Task: estimate the r2SCAN-D4/SMD//B3LYP-D4 result for the aqueous cleavage of the Si-H bond of Si(SiH3)(PH2)(OH)-H (a cluster model of silicon with phosphorus) by water (associative mechanism, in pure water, 3 extra water molecules treated explicitly) (remark: this method missed its lab check; the change with temperature is unreliable).
Answer: lg(k/s⁻¹) per bond from Eyring theory in pure H2O at 80 °C 0.2 and lg(k/s⁻¹) per bond from Eyring theory in pure H2O at 160 °C 1.0

Task: estimate the r2SCAN-D4/SMD//B3LYP-D4 result for the aqueous cleavage of the Ge-Ge bond of GeH3-GeH3 (a cluster model of germanium) by water (3 further explicit waters, in pure water, direct path with no adduct) (remark: this method missed its lab check; the change with temperature is unreliable; rough, as its top isn't a saddle; ωB97M-V's barriers for Ge and SiGe are far above those from measured etch rates).
Answer: lg(k/s⁻¹) per bond from Eyring theory in pure H2O at 80 °C -12.6 and lg(k/s⁻¹) per bond from Eyring theory in pure H2O at 160 °C -9.0

Q: What does LC-ωPBE-D3(BJ)/SMD//B3LYP-D4 give for the Si–O bond-breaking step in the wet etching of SiO₂ (modeled by the Si(OH)₂F-OSiH₃ cluster) by aqueous HF with H₃PO₄ (1 M pre-complexed etchant, +3 explicit H2O, associative route) (remark: this method missed its lab check; the change with temperature is unreliable)?
A: The log₁₀(k_TST/s⁻¹) per bond (80 °C, [preassociated etchant] = 1 M) is 4.0 and the log₁₀(k_TST/s⁻¹) per bond (160 °C, [preassociated etchant] = 1 M) is 3.6.

Q: What does ωB97M-V/C-PCM//B3LYP-D4 give for H₃O⁺-assisted cleavage of the Ge–O bond by HF in water for the Ge(OH)₂F-OGe(OH)₃ cluster model of GeO₂ (1 M pre-complexed etchant, +3 explicit H2O, associative route) (remark: this method missed its lab check; the change with temperature is unreliable)?
A: The log₁₀(k_TST/s⁻¹) per bond (80 °C, [preassociated etchant] = 1 M) is 6.2.

Task: estimate the ωB97M-V/C-PCM//B3LYP-D4 result for the aqueous cleavage of the Si-O bond of SiF2-O in the ring SiF2O(SiH2O)3 (a cluster model of SiO2) by water (helped by H3PO4) (3 additional explicit water molecules, 1 M etchant, associative mechanism) (remark: this method missed its lab check; the change with temperature is unreliable).
Answer: log10 of the per-bond transition state theory rate in s⁻¹ at 80 °C in 1 M etchant 2.6 and log10 of the per-bond transition state theory rate in s⁻¹ at 160 °C in 1 M etchant 2.3

Task: estimate the r2SCAN-D4/SMD//B3LYP-D4 result for the aqueous oxidation of the Si-Si bond of Si(OH)-Si at a corner of a ten-atom cage cut from silicon and capped with H, as on a (111) face (a cluster model of silicon) by H2O2 (3 further explicit waters, etchant at 1 mol/L, multistep oxidation) (remark: this method missed its lab check; the change with temperature is unreliable).
Answer: log10 of the per-bond transition state theory rate in s⁻¹ at 80 °C in 1 M etchant 0.3

Q: What does r2SCAN-D4/SMD//B3LYP-D4 give for the cleavage of the Si–N bond of the silicon nitride cluster model Si(NHSiH₃)F₂-NHSiH₃ by HF in aqueous solution (3 additional explicit water molecules, 1 M etchant, associative mechanism) (remark: this method missed its lab check; the change with temperature is unreliable; ωB97M-V's Si-N barriers are far below those from measured etch rates)?
A: The log10 of the per-bond transition state theory rate in s⁻¹ at 80 °C in 1 M etchant is 6.4.

Task: estimate the PBE0-D3(BJ)/SMD//B3LYP-D4 result for the aqueous cleavage of the W-O bond of WO2(OH)-OWO2OH (a cluster model of WO3) by Cl⁻ (3 further explicit waters, etchant at 1 mol/L, a path on which the metal first binds the new group) (remark: this method missed its lab check; the change with temperature is unreliable; the metal has fewer neighbors than in many solids, so may react far more easily than its film; the metal may hold too few waters; ωB97M-V's barriers on metals are below measured ones; forms with a further bridge, which can be much lower, were left out).
Answer: log10 of the per-bond transition state theory rate in s⁻¹ at 80 °C in 1 M etchant 7.0